[r²SCAN+U] NiFe5O8 (C2/m): hole mass (at 10° from the normal to the bc plane) = 1.8 m_e, hole mass (along b) = 4.7 m_e, hole mass (at 10° from c) = 4.9 m_e
[r2SCAN meta-GGA] OsLi5O5 (C2/m): hole mass (at 4° from the normal to the ab plane) = 4.2 m_e, hole mass (at 4° from a) = 7.0 m_e, hole mass (along b) = 8.4 m_e
[r²SCAN+rVV10] Ag2FrBr3 (Cmcm): hole mass (along a) = 1.9 m_e, hole mass (along b) = 2.2 m_e, hole mass (along c) = 4.7 m_e
[r2SCAN meta-GGA] Si (Cm): hole mass (at 2° from c) = 0.22 m_e, hole mass (along b) = 0.95 m_e, hole mass (at 2° from the normal to the bc plane) = 1.7 m_e [lab value: Si (diamond, Fd-3m): hole mass = 0.52 m_e (300 K)]
[r²SCAN+rVV10] CeNaRbBr6 (P-31c): hole mass (in the ab plane) = 18 m_e, hole mass (along c) = 8.2 m_e
[r2SCAN meta-GGA] Cs3Cd2F7 (I4/mmm): hole mass (in the ab plane) = 1.5 m_e
[r2SCAN meta-GGA] BiK3O4 (P-1): hole mass (along a) = 2.2 m_e, hole mass (at 20° from the normal to the ab plane) = 31 m_e
[r²SCAN+rVV10] MgCdTe2 (Pm): hole mass (at 9° from c) = 0.33 m_e, hole mass (along b) = 1.2 m_e, hole mass (at 9° from the normal to the bc plane) = 2.0 m_e
[r²SCAN+rVV10] C14H14F2N2NiO10S2 (P-1): hole mass (at 13° from [111]) = 11 m_e, hole mass (at 18° from [1−1−1]) = 36 m_e
[r²SCAN+rVV10] GdCsSiS4 (P212121): hole mass (along b) = 0.91 m_e, hole mass (along a) = 3.9 m_e
[r2SCAN meta-GGA] YSeF (P-6m2): hole mass (in the ab plane) = 1.2 m_e, hole mass (along c) = 2.0 m_e
[r²SCAN+rVV10] Sr2Bi2S5 (P-3m1): hole mass (in the ab plane) = 0.87 m_e
[r2SCAN meta-GGA] ScCu3Te3 (R-3): hole mass (in the ab plane) = 0.31 m_e, hole mass (along c) = 0.65 m_e
[r²SCAN+rVV10] PtOF2 (Pca21): hole mass (along a) = 7.1 m_e, hole mass (along c) = 9.8 m_e, hole mass (along b) = 23 m_e
[r²SCAN+rVV10] K3Sm2ErTe6 (C2/m): hole mass (along b) = 0.38 m_e, hole mass (along a) = 0.38 m_e, hole mass (normal to the ab plane) = 2.2 m_e
[r2SCAN meta-GGA] AcYF6 (P42/m): hole mass (in the ab plane) = 6.5 m_e, hole mass (along c) = 9.6 m_e